Simulation summary

* the reaction HBr* → Br* + H* on Al-terminated Al3Ta(110): rev-vdW-DF2 Br-H distance in the transition state (breaking bond) 1.63 Å, magnitude of the transition state's imaginary frequency (rigid slab) 335 cm-1, net Bader charge on the adsorbate in the transition state -0.36 e, zero-point correction to the forward barrier -0.08 eV
* reaction HBr* → Br* + H* on Si-terminated C54-TiSi2(111): rev-vdW-DF2 (remark: the saddle is mainly another motion than the bond's breaking) Br-H distance in the transition state (breaking bond) 1.53 Å, magnitude of the transition state's imaginary frequency (rigid slab) 21 cm-1, net Bader charge on the adsorbate in the transition state -0.18 e, zero-point correction to the forward barrier -0.03 eV